Computed values

1. fluorine at the [11̄0] tilt Σ3 (112) symmetric coincidence-site-lattice grain boundary in BCC W, areal solute density 1/0.74 nm⁻²: PBEsol (remark: the same calculation in r2SCAN missed its lab check) segregation energy from a substitutional site in bulk W (negative if bound) (most stable site) -1.02 eV